r2SCAN+rVV10 predicts that AsTe in P-3m1 has a mean Bader basin volume V$_{Bader}$ of As of 21.7 Å^3 and a mean Bader basin volume V$_{Bader}$ of Te of 31.8 Å^3.
r2SCAN gives Ce2MnO2Te2 in C2/m a mean Bader basin volume V$_{Bader}$ of Ce of 19.9 Å^3, a mean Bader basin volume V$_{Bader}$ of Mn of 12.3 Å^3, a mean Bader basin volume V$_{Bader}$ of O of 13.3 Å^3 and a mean Bader basin volume V$_{Bader}$ of Te of 38.7 Å^3.
r2SCAN predicts that GaZn$_2$Hf in P4/mmm, #123 has a mean Bader basin volume V$_{Bader}$ of Hf of 14.6 Å^3, a mean Bader basin volume V$_{Bader}$ of Zn of 15.7 Å^3 and a mean Bader basin volume V$_{Bader}$ of Ga of 17.9 Å^3.
r2SCAN gives Zr$_5$InS$_8$ in Cm, #8 a mean Bader basin volume V$_{Bader}$ of In of 32.5 Å^3, a mean Bader basin volume V$_{Bader}$ of Zr of 13.3 Å^3 and a mean Bader basin volume V$_{Bader}$ of S of 26.7 Å^3.